- amorphous phase of InGaZnO4 (270 K/ps quench), O atom (of a hydroxyl; neighbours Zn at 2.08 Å (which has 4 O), In at 2.22 Å (6 O), In at 2.25 Å (6 O); H at 0.971 Å; 0.97 Å from the defect) at interstitial H (charge +1; as a hydroxyl; nearest metals In at 2.7 Å, Zn at 2.8 Å, In at 2.8 Å, In at 3.1 Å and In at 3.1 Å), 1 eV broadening applied, energy calibrant: measured ZnO peak: r2SCAN with a full core hole (remark: such values missed their lab check; a learned potential made the glass; includes a lasting rearrangement of the glass) rising-edge energy at 0.25 Mb in the O K-edge absorption spectrum 533.69 eV, absorption-weighted mean photon energy ⟨E⟩ at the O K edge from 528 to 548 eV 539.22 eV, O K-edge XAS peak position (1st of 3 peaks) 535.8 eV, hν at the 2nd of 3 O K-edge absorption maxima 538.6 eV, energy of the 3rd of 3 absorption maxima at the oxygen K edge 546.2 eV